formula, space group, case, functional, computed band gap [eV]
(110) LaAuIn surface, Pnma, slab thickness = 8.1 Å, AM05, 0.0